Calculated properties

When TiIrAl3 (P3m1, trigonal) is calculated with PBEsol+DMFT, the largest screened d-shell local moment in the paramagnetic phase is 0.232 Bohr magnetons, the maximum instantaneous local moment of a d shell is 1.655 Bohr magnetons and the effective mass enhancement is 1.147.
We ran AM05 on hexagonal MnCoGe and found that its magnetic moment is 1.09 μB/atom. Experimentally, it has a saturation moment per atom of 0.92 μB (Ni2In type).
We ran BEEF-vdW on Mn2Pt3Cu (P4/mmm, tetragonal) and found that its formation energy from the elements is -0.38 eV per atom.
We ran DFT-HSE06 on Ge2SnS2Te (P3m1, trigonal) and found that its formation energy from the elements is -0.16 eV per atom.
We ran DFT-PBEsol on Na2YAgIBr5 (P1, triclinic) (remark: doubtful) and found that its mean nearest-neighbour distance is 2.722 Å, its lattice constant b is 7.300 Å, its c-axis length is 7.940 Å, its average I nearest-neighbor distance is 2.709 Å and its average Br nearest-neighbor distance is 2.679 Å.
We ran MACE-MPA-0 (machine-learned potential) on Ba2IrO6 (Fm-3m) and found that its volume per atom is 16.2 Å^3/atom.
We ran DFT-PBEsol on Mg2Hg4Se5Te (P3m1, trigonal) and found that its volume per atom is 28.9 Å^3/atom.
We ran DFT-r2SCAN on CrCu3Te2Se2 (Cmm2) and found that its mean separation ⟨d⟩ between tellurium and its 4 closest neighbors is 2.562 Å.